| formula | symmetry | method | remark | MgHf₂In₃–MgZr₂In₃ mixing energy (P4/mmm endmembers as reference) [meV/atom] |
|---|---|---|---|---|
| tetragonal ordered MgHf₀.₅Zr₁.₅In₃ | I4mm | r2SCAN meta-GGA | doubtful: the cell and its end members may not have kept one structure | 0.312 |